Calculations on Sn6P2Se3S (space group C2/m) with r²SCAN+rVV10 yield an elastic constant C$_{11}$ of 125 GPa, an elastic constant C$_{12}$ of 24.9 GPa, an elastic constant C$_{13}$ of 31.7 GPa, an elastic constant C$_{22}$ of 106 GPa, an elastic constant C$_{23}$ of 65.3 GPa and an elastic constant C$_{33}$ of 101 GPa.
Calculations on pyrochlore Nd$_{2}$Pt$_{2}$O$_{7}$ with DFT (r2SCAN) yield an average Bader volume of Nd of 15.7 Å³, an average Bader volume of Pt of 13.3 Å³ and an average Bader volume of O of 12.0 Å³.